Calculated properties

We ran GGA-PBEsol on Pb₃ZnS₄ (space group C2/m) and found that its transverse elastic wave velocity in the polycrystal is 1.560 km s⁻¹ and its Debye temperature from elastic wave velocities is 181.8 K.
We ran SevenNet-0 (machine-learned potential) on Ta2CoRu5 (space group I4/mmm) and found that its transverse elastic wave velocity in the polycrystal is 1.715 km s⁻¹ and its Debye temperature from elastic wave velocities is 237.9 K.
When Sr3CaS2O2 (space group Cmmm) is calculated with GGA-PBEsol, the transverse elastic wave velocity in the polycrystal is 3.318 km s⁻¹ and the Debye temperature from elastic wave velocities is 393.6 K.
When Al₄Pt₄VTa₃ (space group P4̄3m) is calculated with BEEF-vdW, the transverse elastic wave velocity in the polycrystal is 2.514 km s⁻¹ and the Debye temperature from elastic wave velocities is 317.6 K.
When GaAl2P2Sb (space group I-4m2) is calculated with PBEsol+D3, the transverse elastic wave velocity in the polycrystal is 3.231 km s⁻¹ and the Debye temperature from elastic wave velocities is 377.9 K.
When GaAl₃Ag₄Sc₄ (space group Imm2) is calculated with GGA-PBEsol, the transverse elastic wave velocity in the polycrystal is 2.974 km s⁻¹ and the Debye temperature from elastic wave velocities is 374.5 K.
We ran r²SCAN on SnIn₃Rh₂ (space group Fmm2) and found that its transverse elastic wave velocity in the polycrystal is 2.054 km s⁻¹ and its Debye temperature from elastic wave velocities is 253.3 K.
When In₄RuFe₃Sc₄ (space group Imm2) is calculated with PET-OMat-S (machine-learned potential), the transverse elastic wave velocity in the polycrystal is 2.505 km s⁻¹ and the Debye temperature from elastic wave velocities is 318.7 K.
When Au₂SrBaSi₄P₆ (space group Pm) is calculated with SevenNet-0 (machine-learned potential), the transverse elastic wave velocity in the polycrystal is 1.488 km s⁻¹ and the Debye temperature from elastic wave velocities is 173.3 K.
We ran GGA-PBEsol on AuBa₂As (space group R3̄m) and found that its transverse elastic wave velocity in the polycrystal is 1.464 km s⁻¹ and its Debye temperature from elastic wave velocities is 147.6 K.
When ScTiAl6 (space group Fm-3m) is calculated with PET-OMAD-S (machine-learned potential), the transverse elastic wave velocity in the polycrystal is 4.347 km s⁻¹ and the Debye temperature from elastic wave velocities is 567.9 K.
We ran GGA-PBEsol on Ga₄InN₅ (space group I4̄) and found that its transverse elastic wave velocity in the polycrystal is 3.798 km s⁻¹ and its Debye temperature from elastic wave velocities is 548.6 K.